{"formula": "K3TeCl", "sg": "Pnma", "xc": "r2SCAN+rVV10", "bulk modulus B0 [GPa]": 15}
{"formula": "rock-salt thulium monoantimonide", "xc": "r²SCAN", "bulk modulus B0 [GPa]": 68}
{"formula": "gurimite (barium orthovanadate)", "xc": "r2SCAN+U", "bulk modulus B0 [GPa]": 79}
{"formula": "AuTl2Sn3", "sg": "P-3m1", "xc": "r²SCAN", "bulk modulus B0 [GPa]": 37}
{"formula": "Mg3WO6", "sg": "R-3", "xc": "r²SCAN", "bulk modulus B0 [GPa]": 146}
{"formula": "ordered CuAlTe1.5S0.5", "sg": "C2", "xc": "r2SCAN+rVV10", "bulk modulus B0 [GPa]": 65}
{"formula": "Y3SiN2", "sg": "Pmmn", "xc": "r2SCAN+rVV10", "bulk modulus B0 [GPa]": 118}
{"formula": "CrAl31Bi16Sb16", "sg": "C2", "xc": "r2SCAN+rVV10", "bulk modulus B0 [GPa]": 51}
{"formula": "K3Ca2TaO6", "sg": "C2/m", "xc": "r²SCAN", "bulk modulus B0 [GPa]": 85}
{"formula": "beta-NiUO4", "xc": "r2SCAN+U+rVV10", "bulk modulus B0 [GPa]": 135}
{"formula": "Tm3P2", "sg": "P-3m1", "xc": "r2SCAN+rVV10", "bulk modulus B0 [GPa]": 72}
{"formula": "Zr4BN2", "sg": "Cmmm", "xc": "r²SCAN", "bulk modulus B0 [GPa]": 183}
{"formula": "Th3P4-type La3Se4", "xc": "r²SCAN", "bulk modulus B0 [GPa]": 68}
{"formula": "Zn3Se2S", "sg": "Cc", "xc": "r²SCAN", "bulk modulus B0 [GPa]": 69}
{"formula": "AgBiS2", "sg": "Pnma", "xc": "r2SCAN+rVV10", "bulk modulus B0 [GPa]": 44}
{"formula": "Ca5Ge3", "sg": "I4/mcm", "xc": "r²SCAN", "bulk modulus B0 [GPa]": 41}
{"formula": "Ti3Ga2N", "sg": "P4132", "xc": "PBEsol", "bulk modulus B0 [GPa]": 172}
{"formula": "Ba24RhMo7O48", "sg": "P-1", "xc": "r²SCAN", "bulk modulus B0 [GPa]": 94}
{"formula": "Sr5Pt2Zn5", "sg": "C2/m", "xc": "r²SCAN", "bulk modulus B0 [GPa]": 35}
{"formula": "Hf3TaN", "sg": "Pm-3m", "xc": "r²SCAN", "bulk modulus B0 [GPa]": 176}
{"formula": "FeCo4Ga3", "sg": "P4/mmm", "xc": "r²SCAN", "bulk modulus B0 [GPa]": 187}
{"formula": "YRuSn2", "sg": "Cmcm", "xc": "r²SCAN", "bulk modulus B0 [GPa]": 108}
{"formula": "ThCuAl2", "sg": "Cmcm", "xc": "r²SCAN", "bulk modulus B0 [GPa]": 104}
{"formula": "copper(I) arsenide (Cu3As)", "sg": "Pmmn", "xc": "r²SCAN", "bulk modulus B0 [GPa]": 131}